Computed values

[DFT-LDA] orthorhombic Sc3Se (Cmcm, No. 63), (001) surface plane, film thickness 12.7 Å: density of states within about 0.2 eV of the Fermi level = 1.239 states/eV per atom
[DFT (PBEsol)] GdPdAl (P-62m): density of states within about 0.2 eV of the Fermi level = 0.715 states/eV per atom, spin polarisation near the Fermi level = -4.26 %, largest spin moment on one atom = 7.011 μB